DFT results

When Cr8Ru16CuAl7 (space group Fm-3m, cubic) is calculated with r²SCAN (remark: the magnetic order is undecided), the magnetic moment is 0.02 μB per atom.
We ran r²SCAN+rVV10 on HgIn2SnAs4 (space group I-42m, tetragonal) and found that its ρ is 6.27 g/cm3, its formation energy ΔE_cp relative to the most competing phases is 12 meV atom⁻¹, its cohesive energy is 2.91 eV atom⁻¹ and its density of states at the Fermi energy is 0.00 per eV per atom.
When NiCuSi2 (space group Pmmm, orthorhombic) is calculated with r²SCAN, the calculated VBM–CBM gap is 0.00 eV.
When RbK5Si6B18 (space group P-3m1, trigonal) is calculated with r²SCAN, the enthalpy of formation is -0.08 eV atom⁻¹.
We ran r²SCAN+rVV10 on BiAuHfTe4 (space group Pmn21, orthorhombic) and found that its V/N is 31.6 Å^3/atom.
When CuSn2O3 (space group P-1, triclinic) is calculated with r²SCAN+rVV10, the ρ is 6.26 g/cm3, the formation energy ΔE_cp relative to the most competing phases is 293 meV atom⁻¹ and the cohesive energy is 4.44 eV atom⁻¹.
When ZnSi2Bi2 (space group P-1, triclinic) is calculated with r²SCAN+rVV10, the V/N is 25.3 Å^3/atom.
We ran r²SCAN on MgCoC (space group Pnma) and found that its calculated VBM–CBM gap is 0.00 eV.
We ran r²SCAN+DMFT at 600 K with a fixed double counting on FeCuSb (space group R3m, rhombohedral) (double counting: fixed, bands: r2scan, kelvin: 600) and found that its magnetic-ion contribution to the states at the poorer edge of the DMFT gap (0 if there is no gap or a wide band sets it) is 0.00 % and its mean long-time local moment on iron in dynamical mean-field theory is 2.60 Bohr magnetons.
When Ag2CrSi (space group P4mm, tetragonal) (no spin) is calculated with r²SCAN, the V/N is 14.5 Å^3/atom.
When CuIn3Te5 (space group Cm) is calculated with r²SCAN+rVV10, the V/N is 32.1 Å^3/atom.
We ran r²SCAN on CoRu7 (space group P-6m2, hexagonal) and found that its spin-spiral energy gain over the lowest collinear state is 6.5 meV per magnetic atom, its modulation period of the spiral spin structure is 8 Å, its spin-spiral turn angle between the closest neighbors that turn, measured from collinear alignment is 69 ° and its spin rotation per unit length along the spiral propagation direction is 476 ° per nm.
When BaFe2O3 (space group I41/amd, tetragonal) is calculated with HSE06, the calculated VBM–CBM gap is 1.81 eV.
When K3BAs2 (space group P42/mnm, tetragonal) is calculated with SCAN, the ρ is 2.28 g/cm3. Experimentally, K3BAs2 (monoclinic, C2/c) has a density of 2.468 g/cm³ (calculated from X-ray cell).
We ran r²SCAN on BaLa3As3S (space group P3m1, trigonal) and found that its V/N is 30.6 Å^3/atom.
When half-Heusler MnIrSb (space group F-43m, cubic) is calculated with r²SCAN (remark: the magnetic order is undecided), the magnetic moment is 1.15 μB per atom. Experimentally, it has a saturation moment per atom of 1.27 μB (C1_b half-Heusler).